Simulation summary

Within DFT-HSE06, Ti2ZnO [Cmcm, no. 63] is found to have a calculated band gap of 0.0 eV.